Simulation summary

Q: What does r2SCAN meta-GGA give for Ta at an interstitial site in Si₂CN₄ (space group Aea2)?
A: The d_min(Ta–N), q = -3 is 2.00 Å.

Task: estimate the HSE06 hybrid DFT result for interstitial Ta in BN (space group F-43m) (remark: the guest may have taken a host atom's site).
Answer: d_min(Ta–N), q = +3 1.84 Å and d_min(Ta–N), q = 0 1.86 Å